First-principles data

With RPBE on r2SCAN geometries, we obtain for B substituting for Cu in amorphous Cu<sub>50</sub>Zr<sub>50</sub> (arithmetic mean over sites) (remark: not checked against measurements; a learned potential made the glass; only 2 sites gave a value; sites were chosen for an easy hop of the host's atom) a barrier to hop into a neighbouring Cu vacancy of 1.15 eV.